Computed values

Ba2ScFeO6 [#123], moments aligned ↑↑↓ / r2SCAN (remark: doubtful) / energy relative to the parallel start: 81.02 meV per Fe atom
FeNi2Se4 [#12], 120° spiral spin structure / LDA (remark: doubtful: it includes the strain energy of another functional's geometry) / energy relative to the parallel start: 1.160 meV per Fe atom